Calculations on Au on Hf's site in HfZrO4 (Pc) (polar orthorhombic phase, Hf and Zr in alternate (001) planes, charge -2, spin 1/2, about C1 symmetry, nucleus: Au with 4 O at 2.09 to 2.24 Å, part of the defect and with the most spin) with r2SCAN on HSE06 geometries (remark: transition-metal guests' couplings missed their lab check; the orbital term is left out, and may be large) yield an isotropic hyperfine parameter a for ¹⁹⁷Au of -191 MHz and a ¹⁹⁷Au hyperfine anisotropy parameter (A∥ − a_iso)/2 of -24.1 MHz. Calculations on the Au_{Si}-Ge_{Si} associate in diamond cubic Si (charge 0, spin 3/2, about C3v symmetry, nucleus: Au with 3 Si at 2.42 Å and 1 Ge at 2.52 Å, part of the defect and with the most spin) with DD-PBE0 on HSE06 geometries (remark: transition-metal guests' couplings missed their lab check; the ground state is unsure; the orbital term is left out, and may be large) yield an isotropic hyperfine parameter a for ¹⁹⁷Au of -30.4 MHz and a ¹⁹⁷Au hyperfine anisotropy parameter (A∥ − a_iso)/2 of -0.70 MHz.